Calculated properties

rhombohedral Mn<sub>2</sub>MoN (R-3m) / DFT-PBEsol (remark: not the ground state) / enthalpy of formation -0.15 eV per atom
trigonal Cd<sub>6</sub>Ag<sub>2</sub>Ga (P-3m1) / revTPSS / electronic DOS in a window of about ±0.2 eV centered on the Fermi energy 0.291 states/eV per atom
monoclinic CoNiSn<sub>2</sub> (P2<sub>1</sub>/m) / PET-OMat-S (machine-learned potential) (remark: without LO-TO splitting) / highest-frequency Γ mode without LO–TO splitting 227 cm^-1
rhombohedral Zn<sub>2</sub>HfSiO<sub>6</sub> (R3) / DFT (r2SCAN) / enthalpy of formation -2.57 eV per atom
orthorhombic CaLa<sub>2</sub>O<sub>4</sub> (Cmcm) / SevenNet-l3i5 (machine-learned potential) / V/N 16.8 Å³ per atom
tetragonal BaCu<sub>2</sub>O<sub>2</sub> (I4<sub>1</sub>/amd) / DFT-PBEsol / average electron effective mass 0.34 mₑ
monoclinic HfTaTi<sub>2</sub>O<sub>8</sub> (C2/m) / DFT (LDA) / electronic DOS in a window of about ±0.4 eV centered on the Fermi energy 0.510 states/eV per atom / electron spin polarization in an energy window around E<sub>F</sub> 32.61 % / maximum local spin moment 0.313 Bohr magnetons
monoclinic C<sub>16</sub>H<sub>6</sub>F<sub>4</sub>N<sub>2</sub>O<sub>2</sub> (P2<sub>1</sub>/c), at p = 6 GPa / HSE06+D3(BJ) (remark: doubtful: the cell isn't fully relaxed) / frequency of the lowest Γ-point optical mode (negative values denote imaginary frequencies) 60.03 cm^-1